DFT results

gas-phase reaction Rh(acac)(chd) + H2 → RhH(chd) + Hacac, acac: acetylacetonato, chd: 1,3-cyclohexadiene by PBE0-D3(BJ) → absolute wavenumber of the transition state's imaginary normal mode 633 cm⁻¹, d(H-H) of the breaking bond in the transition state 0.954 angstrom, TS Rh-O bond distance (cleaving bond) 2.984 angstrom, TS O-H bond distance (bond being made) 1.364 angstrom, TS Rh-H bond distance (bond being made) 1.695 angstrom
the gas-phase reaction Sr(C5Me5)2 + H2O → Sr(C5Me5)(OH) + C5Me5H by PBE0-D3(BJ) → absolute wavenumber of the transition state's imaginary normal mode 972 cm⁻¹, TS O-H bond distance (cleaving bond) 1.331 angstrom, TS Sr-C bond distance (cleaving bond) 2.966 angstrom, TS C-H bond distance (bond being made) 1.325 angstrom, TS Sr-O bond distance (bond being made) 2.320 angstrom
the gas-phase reaction Si(NMe2)(OMe)3 → SiH(OMe)3 + MeN=CH2 by PBE0-D3(BJ) (remark: a structure keeps a stray imaginary mode) → absolute wavenumber of the transition state's imaginary normal mode 835 cm⁻¹, TS C-H bond distance (cleaving bond) 1.870 angstrom, TS Si-N bond distance (cleaving bond) 1.848 angstrom, TS Si-H bond distance (bond being made) 1.740 angstrom
gas-phase reaction W(OtBu)6 + H2O → W(OH)(OtBu)5 + tBuOH by PBE0-D3(BJ) → absolute wavenumber of the transition state's imaginary normal mode 169 cm⁻¹, TS O-H bond distance (cleaving bond) 1.065 angstrom, TS W-O bond distance (cleaving bond) 2.202 angstrom, TS O-H bond distance (bond being made) 1.308 angstrom, TS W-O bond distance (bond being made) 2.401 angstrom
the gas-phase reaction Ir(MeCp)(chd) → IrH(chd) + cyclo[C(CH2)CHCHCHCH], chd: 1,3-cyclohexadiene by PBE0-D3(BJ) (remark: a bond opens before this saddle, over an unknown barrier) → modulus of the imaginary harmonic frequency of the transition structure 570 cm⁻¹, stretched C-H bond length in the TS geometry (bond breaking) 1.513 angstrom, stretched Ir-C bond length in the TS geometry (bond breaking) 3.639 angstrom, Ir···H distance in the TS geometry (bond making) 1.647 angstrom
the gas-phase reaction Zn(OMe)2 + H2S → Zn(OMe)(SH) + MeOH by PBE0-D3(BJ) → absolute wavenumber of the transition state's imaginary normal mode 436 cm⁻¹, TS S-H bond distance (cleaving bond) 1.488 angstrom, TS Zn-O bond distance (cleaving bond) 1.862 angstrom, TS O-H bond distance (bond being made) 1.428 angstrom, TS Zn-S bond distance (bond being made) 2.492 angstrom
gas-phase reaction Pb(OMe)2 → PbH(OMe) + HCHO by ωB97M-V → absolute wavenumber of the transition state's imaginary normal mode 265 cm⁻¹, TS C-H bond distance (cleaving bond) 1.973 angstrom, TS Pb-O bond distance (cleaving bond) 2.471 angstrom, TS Pb-H bond distance (bond being made) 1.929 angstrom
gas-phase reaction Ta(NMe2)5 + H2S → Ta(NMe2)4(SH) + HNMe2 by PBE0-D3(BJ) → absolute wavenumber of the transition state's imaginary normal mode 507 cm⁻¹, TS S-H bond distance (cleaving bond) 1.500 angstrom, TS Ta-N bond distance (cleaving bond) 2.157 angstrom, TS N-H bond distance (bond being made) 1.519 angstrom, TS Ta-S bond distance (bond being made) 3.227 angstrom
gas-phase reaction Zn(NMe2)2 + H2S → Zn(NMe2)(SH) + HNMe2 by PBE0-D3(BJ) → absolute wavenumber of the transition state's imaginary normal mode 82 cm⁻¹, TS S-H bond distance (cleaving bond) 1.420 angstrom, TS Zn-N bond distance (cleaving bond) 1.860 angstrom, TS N-H bond distance (bond being made) 1.750 angstrom, TS Zn-S bond distance (bond being made) 2.927 angstrom
gas-phase reaction Y(OEt)3 → Y(OH)(OEt)2 + C2H4 by PBE0-D3(BJ) → absolute wavenumber of the transition state's imaginary normal mode 1480 cm⁻¹, TS C-H bond distance (cleaving bond) 1.595 angstrom, TS O-C bond distance (cleaving bond) 1.654 angstrom, TS O-H bond distance (bond being made) 1.121 angstrom
gas-phase reaction Al(N(CH3)2)(CH3)2 → AlH(CH3)2 + CH3NCH2 by PBE0-D3(BJ) → modulus of the imaginary harmonic frequency of the transition structure 403 cm⁻¹, stretched C-H bond length in the TS geometry (bond breaking) 1.886 angstrom, stretched Al-N bond length in the TS geometry (bond breaking) 2.021 angstrom, Al···H distance in the TS geometry (bond making) 1.696 angstrom
the gas-phase reaction BMe2(OtBu) → BMe2(OH) + Me2C=CH2 by PBE0-D3(BJ) → absolute wavenumber of the transition state's imaginary normal mode 1265 cm⁻¹, TS C-H bond distance (cleaving bond) 1.262 angstrom, TS O-C bond distance (cleaving bond) 2.177 angstrom, TS O-H bond distance (bond being made) 1.393 angstrom